Simulation summary

Q: What does WC give for La₃In₃Ga in No. 2?
A: The DOS near EF (about ±0.4 eV) is 0.922 states/eV per atom.

Task: estimate the HSE12 result for a two-dimensional crystal of NaAlP₂Se₆ in No. 5 (1L nanosheet) (remark: doubtful: differences from other cells or methods may come from unequal k-meshes, smearings or other settings).
Answer: calculated bandgap energy 3.57 eV

Task: estimate the HSE result for a neutral Rh monovacancy in Rh₆BSn₄ in No. 194 (44-site supercell).
Answer: DOS near EF (about ±0.4 eV) 0.210 states/eV per atom

Q: What does vdW-DF2 give for a (010) thin film of Ag₃MnF₇ (roughly 11 angstroms thick, using the ordered phase's crystallographic axes)?
A: The net magnetization is 0.27 μ_B/atom.